First-principles data

Q: What does DFT (r2SCAN) give for LiNi2S2 (P-3m1)?
A: The formation energy per atom is -0.7 eV/atom.